With PBEsol on HSE06 geometries, we obtain for a complex of a fluorine substitutional on nitrogen and an indium substitutional on gallium (F<sub>N</sub>–In<sub>Ga</sub>) in gallium(III) nitride (charge +1, spin 1/2, about Cs symmetry, nucleus: Ga with 3 N at 1.90 to 1.91 Å and 1 F at 2.10 Å, 3.33 Å from the atom with the most spin, mean of 2 alike) (remark: this charge is never the stable one; the isotropic part lacks core polarization) an isotropic ⁶⁹Ga hyperfine coupling a of 69.4 MHz and an axial ⁶⁹Ga hyperfine coupling b (A∥ = a + 2b) of 11.3 MHz.